{"compound": "splitting of adsorbed Ta(CH3)2(NH3)Cl2 into adsorbed Ta(CH3)2(NH2)Cl2 and one hydrogen adatom on the nitrogen-terminated (10-11) plane of epsilon-phase TaN", "method": "optB88-vdW//rev-vdW-DF2", "remark": "this method puts whole depositions too far uphill", "ΔrE for separately adsorbed species [eV]": -1.11}
{"compound": "bare TiN(100)", "system": "surface Ti atom (bonded to 5 N, and to F of the adsorbate; 0.1 Å above the adsorbate-free surface's top heavy atom) beside reacted hexafluorobutadiene (split into C4F5 (on Ti) and F (on Ti)), coverage 0.86 per nm²", "method": "r2SCAN ΔSCF on r2SCAN+rVV10 geometries", "remark": "its lab check passed, but had no case like this; its calibration, in a metal, may not carry over; other products may be lower", "Ti 2p3/2 core-electron binding energy (CEBE) from EF on a scale anchored to one measured line [eV]": 455.65}
{"compound": "the second transition state in the aqueous cleavage of the Ge-H bond of Ge(GeH3)3-H (a cluster model of germanium) by OH⁻", "system": "3 further explicit waters, etchant at 1 mol/L, direct path with no adduct; at this point: H transfer", "method": "ωB97M-V/SMD//B3LYP-D4", "partial charge on the central Ge from IAO population analysis [e]": 0.46, "q_IAO(leaving H) [e]": -0.47}
{"compound": "silicon carbide", "space_group": "F-43m, no. 216", "system": "struck C lattice atom, E_recoil = 27.1 eV, single run, T = 0 K, N = 184 atoms, CN = 4 (Si), PKA direction [0.75 0.4 1], 54° off the PKA→Si bond vector, impact parameter b = 1.0 Å to C 2.9 Å ahead", "method": "r2SCAN molecular dynamics", "kinetic energy of the primary knock-on atom at 23.74 fs [eV]": 5.94, "kinetic energy of the primary knock-on atom at 36.39 fs [eV]": 1.89, "kinetic energy of the primary knock-on atom at 55.94 fs [eV]": 0.30, "kinetic energy of the primary knock-on atom at 82.42 fs [eV]": 0.50, "kinetic energy of the primary knock-on atom at 121.81 fs [eV]": 0.82, "kinetic energy of the primary knock-on atom at 181.83 fs [eV]": 0.57}
{"compound": "gas-phase reaction SiMe3(NMe2) + H2O → SiMe3(OH) + HNMe2", "method": "transition-state theory on PBE0-D3(BJ)", "remark": "not checked against measurements; the barrier from the reactants' complex may be much higher", "log10(k′/s⁻¹), with k′ the pseudo-first-order rate constant at 100 Pa co-reactant and 200 °C": -6.9, "log10(k′/s⁻¹), with k′ the pseudo-first-order rate constant at 100 Pa co-reactant and 300 °C": -5.3, "log10(k′/s⁻¹), with k′ the pseudo-first-order rate constant at 100 Pa co-reactant and 400 °C": -4.3}
{"compound": "otherwise H-covered Si(110)", "system": "reaction SiH3CH3(g) → SiH2CH3* + H* (dissociative adsorption) at two bonded surface atoms (bare Si and bare Si), 1.25 nm² cell", "method": "rev-vdW-DF2//r2SCAN+rVV10", "remark": "r2SCAN+rVV10 missed its lab check on barriers", "Ea (relative to the adsorbed state) [eV]": 0.42, "apparent barrier referenced to separated reactants [eV]": -0.04, "reverse reaction barrier [eV]": 2.13, "overall reaction barrier, maximum energy rise from any state to a subsequent state [eV]": 0.42}
{"compound": "layered hexagonal (held flat) GaN with Zn on 12.5% of the cation sites and Hf on 12.5% of the cation sites", "system": "stress-free, one quasi-random Ga36Zn6Hf6N48 cell", "method": "DFT-LDA", "remark": "not checked against measurements", "energy difference from the wurtzite phase, E − E_wurtzite [meV per formula unit]": 306.8}
{"compound": "monoclinic gallium oxide", "system": "Pt on the Ga site (Pt_Ga), minimum-energy configuration at every charge state", "method": "hybrid DFT (HSE06)", "remark": "not checked against measurements", "minimum principal component of the elastic dipole tensor, charge state -1, Fermi level at the valence band maximum (positive for expansion) [eV]": 6.3, "second-largest principal value of the elastic dipole tensor Pij at q = -1 with the Fermi level at the valence band edge (positive sign for expansion) [eV]": 9.0, "most positive principal value of the elastic dipole tensor for charge state -1, Fermi level pinned at the VBM (positive for an expansive defect) [eV]": 17.7}
{"compound": "RuAl", "space_group": "Pm-3m", "system": "free-standing 1.04 nm thick (100) film, 7 atomic layers, both faces Al-terminated, with 5.6 N atoms/nm² adsorbed in an ordered layer on the top face", "method": "RPBE on rescaled r2SCAN geometries", "remark": "this method missed its lab check on elements' work functions", "work function Φ averaged over both faces [eV]": 3.48}
{"compound": "m-zirconia", "system": "F–Cl defect pair (F_i–Cl_O), charge 0, on the O site with 3 Zr at 2.05 to 2.16 Å, atom: F with 3 Zr at 2.19 to 2.51 Å, 6 O at 2.30 to 2.80 Å and 1 Cl at 2.54 Å, part of the defect", "method": "r2SCAN ΔSCF", "remark": "such values missed their lab check, which had only other elements", "ΔEB(F 1s) relative to F_O (q = +1) [eV]": -1.80, "F 1s initial-state CLS vs. F_O (q = +1) [eV]": -1.59, "F 1s XPS shift due to final-state effects (referenced to fluorine substituting for oxygen in the +1 charge state) [eV]": -0.21}
{"compound": "indium-doped 4H-SiC (P6_3mc) containing 1.3×10²¹ cm⁻³ of substitutional In_Si (2.78% of that sublattice)", "system": "neutral dopant in a periodic supercell, hexagonal site with 4 C neighbors, undoped r2SCAN lattice parameters, 3m site symmetry, without SOC", "method": "HSE06 on r2SCAN geometries", "remark": "not checked against measurements; another form is close in energy, and other methods may prefer it; its carriers are neither clearly free nor bound", "CBM shift upon doping, with host-core alignment [eV]": 0.079, "spectral weight retained by the conduction band edge [%]": 97, "In contribution to the conduction band minimum [%]": 1.5, "conduction-band-edge spin splitting ΔEc (minority − majority) [eV]": 0.011}
{"compound": "B at the Σ11 (113)[1-10] symmetric tilt grain boundary in fcc Rh", "system": "interstitial, 1.19 solute atoms per nm²", "method": "DFT (r2SCAN)", "minimum B-Rh internuclear distance [Å]": 2.09, "Bader partial charge on the B solute [e]": 0.21, "increase in normal expansion over the pure, solute-free grain boundary [Å]": 0.04}
{"compound": "the Ta vacancy on Si/Ta-terminated CuAl2-type Ta2Si(110)", "system": "ideal cut, lowest-energy termination", "method": "DFT (PBEsol)", "remark": "not checked against measurements; this ideal face wouldn't be stable in equilibrium", "effective formation energy, measured from the perfectly stoichiometric bulk crystal at 300 °C [eV]": 0.17}
{"compound": "gas-phase dissociation IrCp(SMe2)⁻ → IrCp⁻ + Me2S", "method": "ωB97M-V//ωB97X-D3(BJ)", "remark": "not checked against measurements", "E_diss at 0 K [eV]": 1.55}
{"compound": "carbon", "space_group": "Fd-3m, no. 227", "system": "B interstitial (B_i)", "method": "DFT (r2SCAN)", "remark": "this charge state isn't settled", "net atomic charge of B from Bader analysis, defect charge state +1 [e]": 2.08}
{"compound": "gas-phase reaction InH(NMe2)2 → In(NMe2)2 + H", "method": "a collision-limit estimate on ωB97M(2)//PBE0-D3(BJ)", "remark": "not checked against measurements", "log10 k∞ (s⁻¹), upper bound, 200 °C": -16.2, "log10 k∞ (s⁻¹), upper bound, 300 °C": -10.5, "log10 k∞ (s⁻¹), upper bound, 400 °C": -6.5}
{"compound": "gas-phase dissociative ionization e⁻ + SiCpCl3 → SiCl3⁺ + Cp + 2 e⁻", "method": "PBE0-D3(BJ)//ωB97X-D3(BJ)", "remark": "not checked against measurements", "minimum energy thermochemically required for the reaction at 0 K [eV]": 11.01}
{"compound": "HCl adsorbed on Ge(100)-(2×1), with one OH and one H on each dimer, and every OH on the same side of the row", "system": "coverage 0.78 per nm², reacted: split into Cl (on Ge) and OH2 (with OH from the surface, unbound), 1 Cl-H bond opened", "method": "HSE06-D3//r2SCAN+rVV10", "remark": "not checked against measurements; other products may be lower", "reactive adsorption energy relative to the gas-phase molecule (negative = exothermic) [eV]": -1.28}
{"compound": "rhodium silicide", "space_group": "P213, no. 198", "system": "free-standing [111] nanowire (d = 1.04 nm), longitudinal transport at 300 K, one 54-atom Rh27Si27 unit per period", "method": "PBEsol on rescaled r2SCAN geometries", "remark": "not checked against measurements; partly reconstructed from the ideal cut", "ballistic conductance for a Fermi level shift of -0.2 eV [G₀]": 1.43, "ballistic conductance for a Fermi level shift of -0.1 eV [G₀]": 0.999, "ballistic conductance for a Fermi level shift of +0.1 eV [G₀]": 1.34, "ballistic conductance for a Fermi level shift of +0.2 eV [G₀]": 1.73}
{"compound": "gaseous SiEt2Cl2", "system": "name: dichlorodiethylsilane", "method": "ωB97M-V//ωB97X-D3(BJ)", "remark": "not checked against measurements; the ion is at best metastable", "negative-ion vertical detachment energy [eV]": 2.08}
{"compound": "1,2,4-triazole adsorbed on amorphous HfO2 with 6.7 OH per nm²", "system": "molecularly adsorbed at 0.84 per nm²", "method": "RPBE-D3//r2SCAN+rVV10", "remark": "not checked against measurements; one small patch, and a learned potential made the glass", "ΔE_ads (negative means binding) [eV]": -1.30}
{"compound": "tungsten pentachloride", "space_group": "C2/m, no. 12", "method": "rev-vdW-DF2", "remark": "open d shells are described poorly without a U", "highest phonon wavenumber, LO-TO splitting not included [cm⁻¹]": 391, "zero-point energy [eV atom⁻¹]": 0.033, "vibrational contribution to the molar entropy at 298 K, per mole of formula units [J/(mol K)]": 216.4}
{"compound": "the gas-phase reaction RuBr3 → RuBr2 + Br", "method": "a collision-limit estimate on CCSD(T)//PBE0-D3(BJ)", "remark": "not checked against measurements; spin-orbit coupling is treated only roughly; the program warned about an electronic state", "log10 k∞ (s⁻¹), upper bound, 200 °C": -4.1, "log10 k∞ (s⁻¹), upper bound, 300 °C": -0.7, "log10 k∞ (s⁻¹), upper bound, 400 °C": 1.7}
{"compound": "reaction Mo(N(CH3)2)2* + H* → Mo(N(CH3)2)* + HN(CH3)2* on Mo(321)", "method": "rev-vdW-DF2", "remark": "this method missed its lab check; the saddle is only one stage's, and another may be higher; DFT didn't follow the whole path", "transition-state energy relative to the separately adsorbed reactants [eV]": 1.58}